formula; system; functional; remark; result
SiO2(101) (α-cristobalite, 4.9 single silanols/nm²); "band of the rock of CH3 bonded to N (mixed with the antisymmetric deformation of CH3 bonded to N; the highest in wavenumber of 3 such; 3 modes per cell) at the reacting site after the step B-O-H* + Hf(NMe2)4 → B-O-Hf(NMe2)3* + HNMe2 (earlier: BCl3 binds at O-H and loses Cl as HCl, then H2O replaces the grafted group's Cl with OH, releasing HCl (twice)), 1.6 nm² cell"; r2SCAN+rVV10; "such values missed their lab check in r2SCAN+rVV10; the product may have lower forms"; harmonic band position averaged over modes with intensities as weights 1274 cm-1
amorphous HfO2 surface with 6.7 OH groups per nm²; band of the O-H stretch of OH bonded to Hf and Mo (one mode per cell) at the reacting site after the step O-H* + MoO2Cl2 → O-MoO2Cl* + HCl, 1.2 nm² cell; PBEsol; "such values missed their lab check in r2SCAN+rVV10; one small patch, and a learned potential made the glass; the product may have lower forms"; harm. freq. 3588 cm-1
β-Si3N4(0001) with 6.0 NH2/nm² and 6.0 NH/nm²; "band of the N-C stretch of CH3 bonded to N (mixed with the C-C stretch of CH3 bonded to C; the lower in wavenumber of 2 such; one mode per cell) at the reacting site before the step N-Hf(NH2)(NEtMe)2* + NH3 → N-Hf(NH2)2(NEtMe)* + HNEtMe (earlier: Hf(NEtMe)4 binds at N-H and loses NEtMe as HNEtMe, then NH3 replaces the grafted group's NEtMe with NH2, releasing HNEtMe), 1.5 nm² cell"; PBEsol; such values missed their lab check in r2SCAN+rVV10; harm. freq. 996 cm-1
tetragonal GeO2; As replacing Ge paired with an interstitial H atom (As_Ge–H_i), charge 0, C1 symmetry, local vibrational mode: the 2nd highest of 2, a bend or wag of H across its bond to O; r2SCAN; -; "harm. freq. 1316 cm-1; harmonic wavenumber with deuterium substituted for the hydrogen atom of the defect 962 cm-1; ¹⁸O-labelled mode wavenumber in the harmonic approximation (label replacing one ¹⁶O at 0.98 Å from the H of the defect) 1314 cm-1"